DFT results

Q: What does r2SCAN meta-GGA give for a V_O–H complex near the Al₂O₃/Al₀.₂₅Ga₀.₇₅N(0001) interface (0.8 Å into the amorphous Al2O3 from interface 1, the Ga face, (0001), of Al0.25Ga0.75N against Al2O3) (remark: one site in one model; not checked against measurements)?
A: The binding energy (positive if bound) relative to interstitial H 4.8 Å into the amorphous Al2O3 (Fermi level at the CBM of Al0.25Ga0.75N) is 0.40 eV.